DFT results

According to r²SCAN+rVV10, an isolated TiO2(101) slab of 6 cation layers cleaved from bulk anatase (I41/amd) (2×1 cell, bare, doped with 2 Gd for Ti and 1 O vacancy per 39 Å² cell, dopants in the second cation layer) (remark: not checked against measurements) has an average effective coordination number (ECN) of gadolinium atoms of 5.6, an average bond length around gadolinium of 2.279 angstrom, an average Bader effective charge of Gd of 2.16 e, a shortest interatomic distance d(Gd–Gd) of 3.53 angstrom, a minimum Gd–oxygen vacancy separation of 0.70 angstrom and a mean bond-vector change far from the dopant atoms of 0.04 angstrom.